First-principles data

We ran r2SCAN meta-GGA on MgNbRu2 in P4/mmm and found that its r²SCAN adhesion energy per unit area on magnesium (0001) is 2.36 J m-2.
When FeCo<sub>3</sub>Al<sub>2</sub> in P4/mmm is calculated with r2SCAN meta-GGA, the r²SCAN adhesion energy per unit area on magnesium (0001) is 2.12 J m-2, the specific interfacial energy in contact with magnesium (0001) using the r2SCAN functional is 0.94 J m-2 and the r2SCAN wetting ratio with Mg(0001) is 1.735.
When LaPt2Al5 in Immm is calculated with r2SCAN meta-GGA, the r²SCAN adhesion energy per unit area on magnesium (0001) is 1.45 J m-2 and the r2SCAN wetting ratio with Mg(0001) is 1.184.
When Sc<sub>2</sub>FeSi<sub>2</sub> in C2/m (partner: Mg(0001), face: (0 1 0)) is calculated with r2SCAN meta-GGA, the r²SCAN adhesion energy per unit area on magnesium (0001) is 1.70 J m-2, the r2SCAN wetting ratio with Mg(0001) is 1.391 and the specific interfacial energy in contact with magnesium (0001) using the r2SCAN functional is 0.87 J m-2.
We ran r2SCAN meta-GGA on KBa<sub>3</sub>N in P6<sub>3</sub>/mmc and found that its r²SCAN adhesion energy per unit area on magnesium (0001) is 0.65 J m-2.
We ran r2SCAN meta-GGA on zinc-blende Ge<sub>0.5</sub>Si<sub>0.5</sub> in F-43m and found that its r²SCAN adhesion energy per unit area on magnesium (0001) is 1.29 J m-2, its specific interfacial energy in contact with magnesium (0001) using the r2SCAN functional is 0.70 J m-2 and its r2SCAN wetting ratio with Mg(0001) is 1.054.
When Sc<sub>6</sub>SiSe<sub>5</sub> in C2/m is calculated with r2SCAN meta-GGA, the r²SCAN adhesion energy per unit area on magnesium (0001) is 0.66 J m-2, the specific interfacial energy in contact with magnesium (0001) using the r2SCAN functional is 0.58 J m-2 and the r2SCAN wetting ratio with Mg(0001) is 0.542.
When LaMgGa in P-62m (partner: Mg(0001), face: (1 1 1)) is calculated with r2SCAN meta-GGA, the r²SCAN adhesion energy per unit area on magnesium (0001) is 1.23 J m-2 and the r2SCAN wetting ratio with Mg(0001) is 1.005.
We ran r2SCAN meta-GGA on Zr2Se in P63/mmc and found that its r²SCAN adhesion energy per unit area on magnesium (0001) is 0.59 J m-2.
We ran r2SCAN meta-GGA on Th<sub>2</sub>Co<sub>2</sub>Tl in Cmmm and found that its r²SCAN adhesion energy per unit area on magnesium (0001) is 1.15 J m-2 and its r2SCAN wetting ratio with Mg(0001) is 0.94.
When Sc<sub>6</sub>SiS<sub>4</sub> in Cmcm is calculated with r2SCAN meta-GGA, the r²SCAN adhesion energy per unit area on magnesium (0001) is 1.24 J m-2 and the r2SCAN wetting ratio with Mg(0001) is 1.017.
When PrRh2Si2 in I4/mmm (partner: Mg(0001), face: (1 0 3)) is calculated with r2SCAN meta-GGA, the r²SCAN adhesion energy per unit area on magnesium (0001) is 1.72 J m-2.
When Sc<sub>3</sub>SnO in Pm-3m (partner: Mg(0001), face: (1 1 1)) is calculated with r2SCAN meta-GGA, the r²SCAN adhesion energy per unit area on magnesium (0001) is 1.69 J m-2 and the r2SCAN wetting ratio with Mg(0001) is 1.383.
We ran r2SCAN meta-GGA on LaNi<sub>2</sub>Al<sub>5</sub> in Immm and found that its r²SCAN adhesion energy per unit area on magnesium (0001) is 1.53 J m-2.
We ran r2SCAN meta-GGA on PrRh2Ge2 in I4/mmm (partner: Mg(0001), face: (1 0 3)) and found that its r²SCAN adhesion energy per unit area on magnesium (0001) is 1.66 J m-2, its r2SCAN wetting ratio with Mg(0001) is 1.363 and its specific interfacial energy in contact with magnesium (0001) using the r2SCAN functional is 0.24 J m-2.
We ran r2SCAN meta-GGA on La<sub>8</sub>RhGe<sub>5</sub> in I-4 and found that its r²SCAN adhesion energy per unit area on magnesium (0001) is 1.31 J m-2.